Mg₃MoO₆ in No. 148, temperature: 600 / Boltzmann equation in r2SCAN / mean ratio of phonon line width to phonon frequency at 600 K (DFT-BTE, r2SCAN) 10.59 %